Simulation summary

When BiSbS<sub>2</sub>O<sub>2</sub> (space group Cmcm, #63) is calculated with r2SCAN meta-GGA, the directional harmonic mean hole mass ⟨1/m<sub>h</sub>*⟩⁻¹ is 0.717 m_0 and the Γ-point frequency of the computational cell's topmost phonon branch is 522.2 cm⁻¹.
When IrSnSe (space group P2<sub>1</sub>/c, #14) is calculated with SOGGA11, the directional harmonic mean hole mass ⟨1/m<sub>h</sub>*⟩⁻¹ is 0.321 m_0.
When KLiBe<sub>2</sub>As<sub>2</sub> (space group P-3m1, #164) is calculated with DFT (PBEsol), the directional harmonic mean hole mass ⟨1/m<sub>h</sub>*⟩⁻¹ is 0.348 m_0, the G<sub>H</sub> is 29.73 GPa, the Hill-averaged Young's modulus is 70.52 GPa, the C11 is 153.2 GPa and the C12 is 30.19 GPa.
We ran r2SCAN+D3(BJ) on SiBiTe3 (space group P-31m) and found that its directional harmonic mean hole mass ⟨1/m<sub>h</sub>*⟩⁻¹ is 0.667 m_0.
We ran r2SCAN meta-GGA on Cd<sub>3</sub>Zn<sub>2</sub>S<sub>4</sub>Te (space group Imm2, #44) and found that its directional harmonic mean hole mass ⟨1/m<sub>h</sub>*⟩⁻¹ is 0.549 m_0 and its Γ-point frequency of the computational cell's topmost phonon branch is 315.8 cm⁻¹.
We ran r2SCAN meta-GGA on Pb<sub>4</sub>SnSe<sub>2</sub>Te<sub>3</sub> (space group R3m, #160) and found that its directional harmonic mean hole mass ⟨1/m<sub>h</sub>*⟩⁻¹ is 0.155 m_0.
We ran LDA (VWN) on CsRbYInO<sub>4</sub> (space group P2/m, #10) and found that its directional harmonic mean hole mass ⟨1/m<sub>h</sub>*⟩⁻¹ is 1.149 m_0.
We ran r2SCAN meta-GGA on Mg<sub>2</sub>CdHg<sub>4</sub>Te<sub>7</sub> (space group R3m, #160) (remark: doubtful: the gap is so narrow that the bands may be inverted) and found that its directional harmonic mean hole mass ⟨1/m<sub>h</sub>*⟩⁻¹ is 0.078 m_0.
We ran r2SCAN meta-GGA on Cs<sub>2</sub>Pb<sub>2</sub>I<sub>5</sub>Br (space group Amm2, #38) and found that its directional harmonic mean hole mass ⟨1/m<sub>h</sub>*⟩⁻¹ is 0.234 m_0 and its Γ-point frequency of the computational cell's topmost phonon branch is 124.6 cm⁻¹.
We ran mBJ on Ba<sub>2</sub>GaVO<sub>6</sub> (space group Fm-3m, #225) (remark: doubtful) and found that its directional harmonic mean hole mass ⟨1/m<sub>h</sub>*⟩⁻¹ is 1.523 m_0.
When MgZnGeO4 (space group Cmc21) is calculated with DFT (PBEsol), the directional harmonic mean hole mass ⟨1/m<sub>h</sub>*⟩⁻¹ is 1.525 m_0 and the Γ-point frequency of the computational cell's topmost phonon branch is 691.0 cm⁻¹.
When KAgF<sub>6</sub> (space group R-3m, #166) is calculated with r2SCAN meta-GGA, the directional harmonic mean hole mass ⟨1/m<sub>h</sub>*⟩⁻¹ is 4.005 m_0.
We ran GLLB-SC on Ba<sub>4</sub>AsSe<sub>2</sub>Br (space group P2/m, #10) and found that its directional harmonic mean hole mass ⟨1/m<sub>h</sub>*⟩⁻¹ is 0.596 m_0.
We ran r2SCAN meta-GGA on K<sub>2</sub>AlTlTe<sub>4</sub> (space group I-42m, #121) and found that its directional harmonic mean hole mass ⟨1/m<sub>h</sub>*⟩⁻¹ is 0.684 m_0, its Γ-point frequency of the computational cell's topmost phonon branch is 294.2 cm⁻¹ and its mixing energy relative to KTlTe<sub>2</sub> and KAlTe<sub>2</sub> in the I4/mcm structure is 6.721 meV atom⁻¹.
When InB<sub>3</sub>N<sub>4</sub> (space group Cm, #8) is calculated with r2SCAN meta-GGA (remark: doubtful), the directional harmonic mean hole mass ⟨1/m<sub>h</sub>*⟩⁻¹ is 0.695 m_0.
When ScAuO<sub>2</sub> (space group P6<sub>3</sub>/mmc, #194) ((0001) in-plane biaxial strain of -1%) is calculated with AM05, the directional harmonic mean hole mass ⟨1/m<sub>h</sub>*⟩⁻¹ is 0.600 m_0.